Simulation summary

## Hg<sub>6</sub>S<sub>5</sub>Se in No. 156
DFT-PBEsol results
volume: 25.9 A^3/atom

## Zn<sub>4</sub>ScCa in No. 47
vdW-DF2 results
volume: 20.6 A^3/atom

## Al<sub>3</sub>B<sub>2</sub>As<sub>5</sub> in No. 160, -2.4% (10-10) biaxial strain
DFT-HSE06 results
volume: 18.5 A^3/atom

## FeKO<sub>6</sub>Cl in No. 149
LDA+U results
volume: 12.1 A^3/atom

## ZrBaP<sub>2</sub>O<sub>8</sub> in No. 164
SevenNet-0 (machine-learned potential) results
volume: 15.8 A^3/atom

## Zn<sub>5</sub>Mg<sub>2</sub>Te<sub>7</sub> in No. 160
SOGGA results
volume: 29.1 A^3/atom

## ZnPbS<sub>2</sub> in No. 166
DFT-r2SCAN results
volume: 21.0 A^3/atom

## AgTi<sub>2</sub> in No. 139, -2% [100] uniaxial strain
DFT-PBEsol results
volume: 16.5 A^3/atom